Simulation summary

DFT-HSE06 gives NaYMgTeSe2 [R3m] a calculated bandgap of 2.12 eV. r2SCAN+rVV10 gives HgGeSe3 [P222_1] a calculated bandgap of 1.09 eV. DFT-HSE06 gives CuSbTeSe [P6_3mc] a calculated bandgap of 1.10 eV. DFT-HSE06 gives ScAsSe3 [Pnma] a calculated bandgap of 1.56 eV. DFT-HSE06 predicts that Zn2NiTi3O9 [P-3] has a calculated bandgap of 4.28 eV. DFT-HSE06 gives Ca6FeN5 [Pbcm] a calculated bandgap of 1.45 eV. rev-vdW-DF2 gives SiCO4 [I-4] a calculated bandgap of 6.93 eV. G0W0 with spin-orbit coupling predicts that LaYGa2O6 [R3] has a calculated bandgap of 6.10 eV.